{"formula": "amorphous In-Zn mixed oxide with a molar In-to-Zn ratio of 1:5", "case": "O atom (bonded to 1 In and 3 Zn; 3.43 Å from the defect) at an O vacancy with one H 2.2 Å away (charge -1; as H on metal; the missing O was bonded to 4 Zn; the metals nearest to the vacant site are Zn at 1.6 Å, Zn at 1.6 Å, Zn at 1.9 Å, Zn at 2.3 Å and Zn at 3.4 Å)", "xc": "r2SCAN meta-GGA", "remark": "not checked against measurements; a learned potential made the glass; it may ionize in a larger cell; metals trap two of the electrons, and in HSE06 such forms are almost never as stable as charge +1; without the cell's charged background, about 0.2 eV higher per unit of positive charge; with the core hole its sign may differ", "O 1s BE shift (initial state only) vs. mean O BE of the defect-free film [eV]": 0.28, "initial-state contribution to the O 1s binding energy shift, referenced to the same atom with no defect present [eV]": -0.07}